Computed values

AlC2O6Rb (R-3), cadmium-on-aluminum substitution (CdAl), 1/4 substitution
functional: HSE06 hybrid DFT
calculated widest gap near the Fermi level: 5.887 eV
calculated gap between filled and empty levels: 0.189 eV
net spin moment of the cell: 1 μB
largest spin moment on one atom: 0.088 μB